Ti(0001) with its terrace covered by 0.8 I per nm², etch step *TiI3 + *I → TiI4(g) (the Ti is an adatom, and takes I from the terrace), 1.19 nm² supercell; r2SCAN+rVV10 (remark: r2SCAN+rVV10's magnetism here may be an artefact); interatomic Ti-I distance in the activated complex (bond made by the reaction): 3.37 angstrom; Ti–I separation at the saddle point (shortest of 3 bonds broken in the reaction): 2.79 angstrom; length of the longest of 3 scissile Ti-I bonds in the transition-state geometry: 3.70 angstrom; minimum possible magnitude of the TS imaginary frequency: 50 cm-1